| Compound | Case | Method | Remark | ¹⁷O quadrupolar coupling constant C_Q [MHz] |
|---|---|---|---|---|
| amorphous In-Ga oxide (In:Ga = 1:2) | O atom (bonded to 2 In and 2 Ga; 3.56 Å from the defect) at an O vacancy (charge +2; the missing O was bonded to 1 In and 2 Ga; nearest metals Ga at 2.1 Å, In at 2.1 Å, Ga at 2.2 Å, Ga at 2.6 Å and Ga at 3.4 Å) | LAK on r²SCAN geometries | such values missed their lab check; a learned potential made the glass | 3.17 |
| amorphous In-Ga oxide (In:Ga = 1:5) | O atom (bonded to 3 Ga at 1.90 to 1.92 Å), defect-free, quenched sample 5 | LAK on r²SCAN geometries | such values missed their lab check; a learned potential made the glass | 4.98 |